PET-OMat-S (machine-learned potential) gives tetragonal Ti₂NbSn in #131 (remark: doubtful: the cell is unstable against strain in DFT) a single-crystal elastic constant C44 of 15.74 GPa, a VRH Poisson's ratio of 0.388, a vL (polycrystal) of 4.786 km s⁻¹, a transverse sound velocity vt of the polycrystalline aggregate of 2.045 km s⁻¹ and a Debye temperature derived from elastic moduli of 260.7 K.
HSE06 gives PbCd3S3Te in R3m (remark: doubtful: it includes the strain energy of another functional's geometry) a formation energy per atom of -0.57 eV atom⁻¹.
PBEsol predicts that cubic MoCu₃Se₄ in #215 has a calculated band gap Eg of 0.00 eV.
r2SCAN predicts that CaZn7O12 in Im-3 (+2% biaxial strain in the (001) plane) has a ρ_calc of 5.484 g/cm^3, an average nearest-neighbor distance of 1.952 Å, a shortest bond length from Zn to its first coordination sphere of 1.893 Å, a longest Zn bond length in the first coordination shell of 2.036 Å and a strain perpendicular to the (001) plane of -2.197 %.
revTPSS gives orthorhombic In₂GaAlN₄ in #38 (+0.5% strain applied along the [100] axis) a strain energy per atom of 0.153 meV/atom and a σ (uniaxial, tension positive) of 0.971 GPa.
PET-OMat-S (machine-learned potential) gives rhombohedral SiGe₇P₁₆ in #148 a lowest Γ-point phonon frequency excluding acoustic modes (imaginary reported as negative) of 90.30 cm-1.
PBEsol gives tetragonal Mo₆SnPb in #123 (remark: without LO-TO splitting) a maximum zone-center phonon frequency (no LO-TO splitting) of 244 cm-1.
PBEsol predicts that monoclinic Ti₃VB₄ in #8 (-0.75% strain applied along the [100] axis) has a mean density of states in a window of roughly ±0.2 eV centred on EF of 0.492 states/eV per atom, a strain energy per atom of 0.914 meV/atom and a σ (uniaxial, tension positive) of -3.015 GPa.
PBEsol+DMFT gives MnCo4Ga3 in Pmmm (+2.4% biaxial strain in the (100) plane) a calculated band gap Eg of 0.00 eV.
r2SCAN predicts that monoclinic NbW₂Mo₄ in #12 (+0.8% strain applied along the [001] axis) (remark: doubtful) has a strain energy per atom of 0.866 meV/atom.
PBEsol predicts that orthorhombic SrCaBeP₂ in #36 has an orientationally averaged effective hole mass (harmonic average) of 0.390 mₑ.
HSE06 predicts that monoclinic Ca₂ScAgS₄ in #10 (-1.2% strain applied along the [100] axis) has a calculated smallest direct gap of 2.161 eV, an orientationally averaged effective hole mass (harmonic average) of 0.569 mₑ, a strain energy per atom of 1.001 meV/atom and a σ (uniaxial, tension positive) of -1.187 GPa.
PBEsol predicts that rhombohedral LaRu₂FeO₆ in #146 ((0001) biaxial strain, ε = -2.4%) (remark: doubtful) has a strain energy per atom of 9.108 meV/atom and an average in-plane stress (tensile positive) of -5.293 GPa.
r2SCAN gives tetragonal Ca₃Mn₂O₇ (remark: not the ground state) a maximum local spin moment of 2.512 μ_B.
HSE06 predicts that monoclinic MgGaF₅ in #15 has a calculated band gap Eg of 7.77 eV.
r2SCAN predicts that monoclinic Pb₃MoO₆ in #12 has a calculated band gap Eg of 1.18 eV.
HSE06 gives cubic Ba₃SrPo₄ in #221 an a of 7.104 Å, a ρ_calc of 6.187 g/cm^3 and an average nearest-neighbor distance of 3.552 Å.
r2SCAN predicts that monoclinic KZn₂I₅ in #5 has an orientationally averaged effective hole mass (harmonic average) of 0.935 mₑ.
r2SCAN+rVV10 gives BaCoCu2 in R-3m a volume per atom of 21.4 Å³/atom.
HISS+SOC predicts that orthorhombic Ta₄IrCu₃ in #47 (+2.25% strain applied along the [010] axis) has a calculated band gap Eg of 0.00 eV.
LDA predicts that orthorhombic Ag₄Cl₂IBr in #39 has a conduction-band effective mass of 0.22 mₑ.
PBEsol gives Hf2MoSi2 in C2/m a mean density of states in a window of roughly ±0.2 eV centred on EF of 0.511 states/eV per atom.
r2SCAN predicts that monoclinic Sc₆BC in #10 ((001) biaxial strain, ε = -1.6%) has a volume per atom of 20.1 Å³/atom.
TPSSh gives hexagonal WMo₂S₄Se₂ in #187 a calculated band gap Eg of 1.15 eV.